First-principles data

| crystal | space group | functional | formation energy from the elements [eV per atom] |
|---|---|---|---|
| tetragonal Mn₂HoSi₂ | #139 | SevenNet-l3i5 (machine-learned potential) | -0.66 |